Computed values

A nanosheet of barium tin tetrafluoride [No. 129] (number of layers: 2) was studied in PBEsol+D3, where its ionization potential (IP) equals 5.61 eV.